formula	space group	case	functional	(0001) out-of-plane strain [%]
Ti2Si3C5	No. 160	biaxially strained by +2.4% in the (0001) plane	r²SCAN	-1.199